| Compound | System | Functional | Remark | Vertical (-1 → -2) level relative to the valence band maximum of 4H-SiC [eV] | Reorganisation energy released in charge state -2 after vertical charge transition from -1 [eV] | Vertical (-2 → -1) level relative to the valence band maximum of 4H-SiC [eV] | Reorganisation energy released in charge state -1 after vertical charge transition from -2 [eV] | Offset ΔQ of the potential energy minima in the configuration coordinate diagram, -1/-2 [amu^½ Å] |
|---|---|---|---|---|---|---|---|---|
| C vacancy near the SiO2/4H-SiC interface, with SiO2 on both polar faces | 3.1 Å into the 4H-SiC from interface 2, the C face, (000-1), of 4H-SiC against SiO2, at a site bonded to 4 Si | HSE06 | one site in one model; this method missed its lab check | 3.47 | 0.70 | 2.08 | 0.69 | 3.5 |